Q: What does r2SCAN+rVV10 give for NbSe2 [R-3m, #166]?
A: The imaginary part of the dielectric constant due to interband transitions at 3 eV is 4.0 and the imaginary part of the dielectric constant due to interband transitions at 5 eV is 13.

Q: What does r2SCAN give for Sc2NiPt [P4/mmm, #123]?
A: The principal EFG component V_zz at the Sc site is 0.13 ×10²¹ V/m², the η of the EFG at Sc is 0.00, the modulus of the scandium nuclear quadrupole coupling e²Qq/h is 0.673 MHz, the frequency of the uppermost Sc NQR line is 0.144 MHz, the principal EFG component V_zz at the Ni site is 0.32 ×10²¹ V/m² and the η of the EFG at Ni is 0.00.

Task: estimate the r2SCAN result for ScAl [Pbam, #55].
Answer: number of electrons in occupied 3d states per Sc atom 1.9, normalized first moment of the occupied Sc 3d projected density of states about E_F -1.76 eV, number of electrons in occupied 3p states per Al atom 2.5 and normalized first moment of the occupied Al 3p projected density of states about E_F -2.67 eV

Task: estimate the r2SCAN result for Nb3V3Rh2 [Pmm2, #25].
Answer: imaginary part of the dielectric constant due to interband transitions at 0.5 eV 111, imaginary part of the dielectric constant due to interband transitions at 0.75 eV 86, imaginary part of the dielectric constant due to interband transitions at 1 eV 62, imaginary part of the dielectric constant due to interband transitions at 1.25 eV 57, imaginary part of the dielectric constant due to interband transitions at 1.5 eV 56 and imaginary part of the dielectric constant due to interband transitions at 2 eV 41